{"formula": "corundum (Al2O3)", "case": "Ru_i, charge -1, spin 1/2, about C1 symmetry, nucleus: O with 4 Al at 1.88 to 2.11 Å and 1 Ru at 2.52 Å, 2.52 Å from the atom with the most spin", "xc": "DFT-HSE06", "remark": "this charge is never the stable one", "N_p↑ − N_p↓ in the atom's PAW sphere [electrons]": 0.016}
{"formula": "BN", "sg": "F-43m", "case": "Si_B-Si_B, charge +1, spin 1/2, about C2v symmetry, nucleus: N with 3 B at 1.57 Å and 1 Si at 1.73 Å, 1.73 Å from the atom with the most spin, mean of 2 alike", "xc": "DFT-HSE06", "N_p↑ − N_p↓ in the atom's PAW sphere [electrons]": 0.003}